First-principles data

Crystal	Symmetry	System	Theory	Remark	Result
low quartz (SiO2)	-	H-As pair (H_i–As_Si), charge -1, spin 1/2, about C1 symmetry, nucleus: O with 1 Si at 1.58 Å and 1 As at 1.92 Å, 1.92 Å from the atom with the most spin	HSE	this charge is never the stable one	¹⁷O A_iso -13.8 MHz; axial component of the ¹⁷O hyperfine tensor, (A∥ − A_iso)/2 -14.4 MHz; spin density integrated over the atom's Voronoi cell 0.087 electrons; N_s↑ − N_s↓ in the atom's PAW sphere 0.002 electrons; site-projected net spin of p character (PAW sphere) 0.062 electrons
cubic Laves phase Al2Lu	-	-	RPBE	not checked against measurements	Sharvin conductance per unit area through the (001) plane 0.524 ×10¹⁵ S/m²; Sharvin conductance per unit area through the (110) plane 0.539 ×10¹⁵ S/m²; Sharvin conductance per unit area through the (111) plane 0.545 ×10¹⁵ S/m²; ⟨G/A⟩ in the ballistic limit, averaged over all plane normals 0.537 ×10¹⁵ S/m²
surface reaction RuO3(OH)(ads) + H(ads) → RuO3(ads) + H2O(ads) on Ru(10-11)	-	-	optB88-vdW//rev-vdW-DF2	this method puts whole depositions too far uphill; a bond is so stretched that an adsorbate may be little more than its pieces	reaction energy with each species adsorbed separately 0.69 eV
aqueous reaction of H3PO4 with SiF3–NH2 (a molecular model of silicon nitride) to cleave the Si–N linkage	-	3 added explicit waters, c(etchant) = 1 mol/L, along the associative path	ωB97M-V/C-PCM//B3LYP-D4	this method missed its lab check	Gibbs energy change ΔG for forming the prereaction complex from the separated reactants at 25 °C 29.0 kJ mol⁻¹; G(first intermediate, adduct) − G(separated reactants) at 25 °C 20.6 kJ mol⁻¹; Gibbs free energy of the second intermediate (adduct) relative to the separated reactants at 25 °C -37.1 kJ mol⁻¹; free energy of the Si–O bond-forming transition state TS3 relative to the isolated reactants at 25 °C -9.2 kJ mol⁻¹; ΔG(INT3, adduct) vs. separated reactants at 25 °C -56.8 kJ mol⁻¹; Gibbs energy of the fourth transition state relative to the separated reactants (Si-N breaks and 4 H transfers, 25 °C) 10.6 kJ/mol
[Cd(C3H2O4)(H2O)6](aq)	-	distorted capped trigonal prismatic, singlet, ligand bound by 1 carboxyl O; ligand, in any protonation state: malonate	B3LYP-D4/C-PCM with no outer waters	-	O–H bond length for the most positively charged H 0.971 Å; ZPE 524.8 kJ mol⁻¹; coordination number of Cd 7
gas-phase ligand-exchange intermediate (reactants WO2Cl2 + AlH3, products WH(O)2Cl + AlH2Cl)	-	singlet, both breaking and forming bonds present	PW6B95-D3(BJ)//ωB97X-D3(BJ)	not checked against measurements	H(298 K) − ΣH(free reactants, 298 K) -97.0 kJ mol⁻¹
O vacancy near the interface of HfO2/SiO2 on the (001) surface of Si	-	2.7 Å into the amorphous SiO2 from interface 2, the first interface of SiO2 with HfO2, at a site bonded to 2 Si	HSE	one site in one model; one charge is only metastable; not converged with the cell's size; this method missed its lab check	ε(+2/0) − E_VBM, Si -0.01 eV; (+2/0) charge transition level below the CBM of Si 1.13 eV; thermodynamic charge-state transition energy (+2/0) measured from the valence band top of amorphous SiO2 3.69 eV; (+2/0) charge transition level below the CBM of amorphous SiO2 3.78 eV; thermodynamic charge-state transition energy (+2/0) measured from the valence band top of amorphous HfO2 3.19 eV; (+2/0) charge transition level below the CBM of amorphous HfO2 2.36 eV
tetragonal (P42/nmc) phase of HfO2 doped with Y on 6.25% of cation sites, with 1.56% of the O sites vacant for charge compensation	-	+1% biaxial strain relative to the polar phase's (111) plane, lowest-energy orientation for this phase, one Hf30Y2O63 SQS cell	r²SCAN+rVV10	the tetragonal cell is distorted, and is tetragonal only on average	mean Born effective charge on Y atoms 3.95 e; mean Born effective charge on Hf atoms 5.19 e; mean Born effective charge on O atoms -2.60 e
cubic rocksalt (B1) ZnO with 41.7% cadmium substitution on the cation sublattice	-	zero stress, one Zn28Cd20O48 special quasirandom structure (SQS)	GGA-PBEsol	the same calculation in HSE06 missed its lab check	theoretical E_gap (counting any defect levels) 0.02 eV
sinoite (Si2N2O)	-	Zn substitutional on Si (Zn_Si), charge 0, spin 1, about C1 symmetry, nucleus: N with 2 Si at 1.73 to 1.74 Å and 1 Zn at 1.99 Å, with the most spin, mean of 2 alike	r²SCAN on HSE06 geometries	in a test radical the isotropic part was over 25% off the all-electron value	isotropic ¹⁴N hfcc 23.2 MHz; nitrogen-14 anisotropic hyperfine parameter (A∥ − a)/2 17.0 MHz
tetragonal CuAl2	I4/mcm, tetragonal	freestanding NW (wire axis ∥ [100], D = 0.43 nm), wire stoichiometry Al4Cu2, 6 atoms in the 1D unit cell	r²SCAN	partly reconstructed from the ideal cut	Fermi-level DOS per atom 0.283 states/(eV atom)
a-HfO2 with a surface OH coverage of 6.7 per nm²	-	reaction O-H* + HfCl4 → O-HfCl3* + HCl at a full inhibitor layer of acetylacetone (enol) (bound by Hacac + OH* → C5H7O2* + H2O; 3.3 per nm²), less one molecule per cell,, simulation cell cross-section 1.19 nm²	ωB97M-V//r²SCAN+rVV10	not checked against measurements; from a constrained structure, not a true saddle; one patch of a glass that a learned potential made; the true top may be higher	transition-state energy relative to the separated reactants -0.70 eV
nickel-doped ZrO2 in the polar Pca2_1 phase, Ni on 9.38% of cation sites with compensating V_O on 4.69% of O sites	-	zero stress, one Zr29Ni3O61 SQS supercell, coherent switching path through the t-phase	r²SCAN+rVV10	not checked against measurements	energy difference between the reversed and initial states at fixed dopant positions 13.2 meV per formula unit; half of the polarisation reversal 2P_s along the c-axis 38.8 μC/cm²
monoclinic InAl7N8	Cm, monoclinic	Ca substitutional on In (Ca_In), atomically ordered alloy	HSE	a lower state may be missing; a further charge may be stable; not checked against measurements	highest stable charge state 1 e; minimum stable charge state -1 e
vacancy of B in free-standing monolayer h-BN	-	-	HSE	the conduction band edge is a weakly bound state; such values missed their lab check	E_CBM - E(0/1-) 3.42 eV; E_CBM - E(1-/2-) -0.42 eV
gaseous Li(OEt)	-	-	PBE0-D3(BJ)	-	total dipole moment 5.37 D; highest occupied molecular orbital (HOMO) energy -5.70 eV; theoretical ΔE_HOMO-LUMO 4.68 eV; zero-point vibrational energy 183.5 kJ mol⁻¹; S°(298 K) 293 J/(mol K); harmonic ν̃ of the most intense IR band 1286 cm-1